Computed values

orthorhombic Al2InPAs2 (Imm2) | GGA-PBE | formation energy from the elements: -0.41 eV per atom
tetragonal TaInAg2O5 (P4mm), at 10 gigapascals | r²SCAN (remark: doubtful: the gap is so narrow that the bands may be crossed or inverted) | calculated Eg^dir: 0.294 eV
GaAl3NSb3 (Cm) | PET-MAD-S 1.6 (machine-learned potential) | formation energy from the elements: -0.17 eV per atom
monoclinic ScYSi2O7 (C2) | PET-OMAD-S (machine-learned potential) | volume per atom: 12.1 Å3/atom
ZnGe2Sn3O6 (P4mm) | LDA | reciprocal of the direction-averaged inverse hole effective mass: 0.900 mₑ
hexagonal WSi2 (P6222), +2.4% biaxial strain in the (0001) plane, other dimensions held | HSEsol | calculated band gap Eg: 0.43 eV; vs experiment: WSi2 (hexagonal, P6222): band gap = 0.4 eV (film, resistivity vs temperature)
rhombohedral HfSi5N8 (R-3m), keeping the GeSi5N8 lattice | GFN1-xTB (tight binding) | calculated band gap Eg: 1.55 eV
Mn3NiCu2Al6 (P2/m), at 6 GPa | GGA-PBEsol | density of states N(E) averaged over approximately EF ± 0.4 eV: 0.468 states/eV per atom | spin polarization near the Fermi level: -21.79 % | maximum atom-resolved spin moment: 1.999 μ_B
post-spinel V2CaO4 | r²SCAN | maximum atom-resolved spin moment: 1.850 μ_B; vs experiment: ordered moment = 1 μB (orthorhombic, for V, 4.2 K)
orthorhombic MnRb2Te2 (Ibam), at 2 gigapascals | GGA-PBEsol (remark: doubtful) | conduction-band effective mass: 4.42 mₑ
orthorhombic AlCuNBr (I212121), -0.8% equibiaxial strain in (001) | GGA-PBEsol | maximum distance from N to its first-shell neighbors: 1.898 Å | strain perpendicular to the (001) plane: 0.761 %
cubic TiHfSrBaO6 (F-43m), at 20 gigapascals | GGA-PBEsol | a-axis length: 7.836 Å | mass per unit volume: 7.556 g/cm³ | average nearest-neighbour interatomic distance: 2.088 Å | shortest Hf–neighbor distance in the first coordination shell: 2.014 Å | maximum distance from Hf to its first-shell neighbors: 2.014 Å | (V − V0)/V0: -8.757 %
tetragonal ZnSnO2 (P4mm) | rVV10 | conduction-band effective mass: 0.34 mₑ
InGaPAs (Pm), -1.2% biaxial strain in the (100) plane | GGA-PBEsol | maximum distance from In to its first-shell neighbors: 2.614 Å | strain perpendicular to the (100) plane: 1.200 %
AlN, 2D sheet | HSE06 | electron affinity (EA): 2.11 eV
hexagonal Mo2HfN3 (P-6m2), -1.5% equibiaxial strain in (10-10) | GGA-PBE | density of states N(E) averaged over approximately EF ± 0.4 eV: 0.408 states/eV per atom | E_strain: 10.54 meV atom⁻¹ | average of the two in-plane principal stresses (tension taken as positive): -10.55 GPa